First-principles data

| formula | symmetry | method | formation energy [eV per atom] | measured |
|---|---|---|---|---|
| CuAu-ordered GaAlAs2 | P-4m2 | DFT-r2SCAN | -0.54 | - |
| rhombohedral SrGa$_{2}$As$_{2}$O$_{7}$ | No. 155 | DFT-r2SCAN | -2.01 | - |
| cubic In$_{2}$Ge$_{2}$O$_{7}$ | - | DFT-r2SCAN | -1.84 | - |
| La2AuZnGe2 | Pmm2 | DFT-r2SCAN | -0.86 | - |
| ε1-Cu$_{3}$Ge | No. 59 | r²SCAN+rVV10 | 0.00 | - |
| tetragonal Ti$_{2}$NbO$_{6}$ | No. 136 | DFT-r2SCAN | -3.14 | - |
| tetragonal Zr$_{5}$MoZn$_{4}$ | No. 123 | DFT-r2SCAN | -0.27 | - |
| Zn3Al2S6 | C2 | DFT-r2SCAN | -1.11 | - |
| chalcopyrite ZnGeAs2 | I-42d | DFT-r2SCAN | -0.23 | formation enthalpy -73.2 kJ/mol |
| Nb2C | P42/mnm | DFT-r2SCAN | -0.51 | Nb2C (phase not stated): formation enthalpy -186.3 kJ/mol (298 K) |
| orthorhombic Fe$_{5}$CoGa$_{2}$ | No. 55 | DFT-r2SCAN | -0.13 | - |
| brannerite-type ZnV$_{2}$O$_{6}$ | - | DFT-r2SCAN | -2.33 | - |
| hexagonal TaSi$_{2}$ | - | DFT-r2SCAN | -0.46 | formation enthalpy -28.5 kcal/mol (hexagonal, 298 K) |
| orthorhombic Mg$_{2}$ScO$_{3}$ | No. 71 | DFT-r2SCAN | -2.87 | - |
| rhombohedral Ca$_{2}$Pd$_{3}$O$_{8}$ | No. 166 | DFT-r2SCAN | -1.43 | - |
| hexagonal Ti$_{5}$Si$_{3}$ | No. 193 | DFT-r2SCAN | -0.80 | formation enthalpy -579.9 kJ/mol (hexagonal) |
| rhombohedral Cu$_{3}$ScSe$_{3}$ | No. 148 | DFT-r2SCAN | -0.78 | - |
| tetragonal TiNi$_{4}$P$_{2}$ | No. 136 | DFT-r2SCAN | -0.72 | - |
| Ca3AlSi3 | Imm2 | DFT-r2SCAN | -0.52 | - |
| Sr3In2Ge | Pnma | DFT-r2SCAN | -0.42 | - |
| hexagonal Hf$_{3}$SiC$_{2}$ | No. 194 | DFT-r2SCAN | -0.95 | - |
| pyrite-type MgO$_{2}$ | - | DFT-r2SCAN | -1.87 | formation enthalpy -148.9 kcal/mol (298 K) |
| AcVO3 | Pm-3m | DFT-r2SCAN | -3.28 | - |
| trigonal SrMgO$_{2}$ | No. 152 | DFT-r2SCAN | -2.85 | - |
| tetragonal HfTiRu$_{2}$ | No. 123 | DFT-r2SCAN | -0.82 | - |
| orthorhombic Ti$_{6}$Zn$_{5}$In | No. 71 | DFT-r2SCAN | -0.26 | - |
| Ca2Ni6P5 | I4/mmm | DFT-r2SCAN | -0.82 | - |
| Ti3ZnB4 | P-6m2 | DFT-r2SCAN | -0.84 | - |
| tetragonal HfTa$_{2}$N | No. 129 | DFT-r2SCAN | -0.91 | - |
| orthorhombic TiB | No. 62 | DFT-r2SCAN | -0.89 | formation enthalpy -160.2 kJ/mol, or -0.8302 eV/atom (orthorhombic, 298 K) |
| monoclinic Fe$_{3}$Co$_{7}$ | No. 12 | DFT-r2SCAN | -0.12 | - |
| Tl2ZrO3 | P21/m | DFT-r2SCAN | -2.16 | - |